DFT results

crystal	symmetry	method	remark	net moment [μB per atom]
In2Sb2Te5	R-3m	r2SCAN+rVV10	-	0.00
Zr4O5N2	P1	r²SCAN	-	0.00
IrSn	P-62m	r²SCAN	-	0.00
lead diselenide	I4/mcm	r2SCAN+rVV10	-	0.00
NiAl8Ge	P4/mmm	r²SCAN	-	0.00
Zr2TiN4	Pnma	HSEsol	-	0.00
W2Be2SiC4	P3m1	HSE	-	0.00
alpha-lead tin fluoride	-	r2SCAN+rVV10	-	0.00
Ca6Pd3PtO12	P-1	r²SCAN	-	0.00
Tl2Ag2TeS	P21/m	r2SCAN+rVV10	-	0.00
Rb2CuZnSiAs3	Pm	r2SCAN+rVV10	-	0.00
Hg3Cd5As4Br4	Pmm2	r2SCAN+rVV10	-	0.00
Mg4Ni6Ge2AsO16	R3m	r2SCAN+U	the magnetic order is undecided	0.03
Cu2Sn2Si3P6	I-42m	r²SCAN	-	0.00
TaVO4	I4_1/a	r2SCAN+U	-	0.33
GeClF	Pnma	r2SCAN+D4	-	0.00